Simulation summary

Within r²SCAN, MgReO4 in P2/c is found to have a formation energy of -2.15 eV per atom.

BaTa<sub>2</sub>Se<sub>4</sub> in Cmm2 was studied in r2SCAN+rVV10, where its net magnetic moment equals 0.00 μB per atom.

Within r2SCAN+U fit to orders, mean field, CsFeO<sub>2</sub> in P4<sub>1</sub>2<sub>1</sub>2 (transition: Néel) is found to have a mean-field Néel temperature by the fit to orders of 1392 K.

NaLi<sub>3</sub>Cr<sub>3</sub>F<sub>12</sub> in Pnnn was studied in r2SCAN+U, where its density equals 3.41 g/cm³ and its energy above competing phases equals 56 meV/atom.

Within r²SCAN, ZrVCo in Cmcm is found to have a net magnetic moment of 0.00 μB per atom.

Mg8Zr2As3Se7 in R3m was studied in LDA, where its volume equals 19.6 Å³ per atom.

Cs<sub>2</sub>NaCrCl<sub>6</sub> in Fm-3m (double counting: following, kelvin: 600) was studied in PBEsol+DMFT at 600 K, paramagnetic, where its paramagnet's largest lasting local moment along one axis by DMFT equals 3.0 μB.

Within GGA-PBE, Ba(IO3)2 in Fdd2 is found to have a volume of 20.2 Å³ per atom.

NpGa<sub>2</sub> in P4<sub>3</sub>32 was studied in r²SCAN, where its volume equals 22.8 Å³ per atom.

Within r²SCAN, NiTa<sub>2</sub>S<sub>6</sub> in C2/m is found to have a theoretical band gap of 0.00 eV.

Within GGA-PBE, SmLuS<sub>2</sub>F<sub>2</sub> in P6<sub>3</sub>mc (remark: 4f moments left out) is found to have a net magnetic moment of 0.00 μB per atom.

HfIrAl in P-62m was studied in r²SCAN, where its volume equals 17.0 Å³ per atom.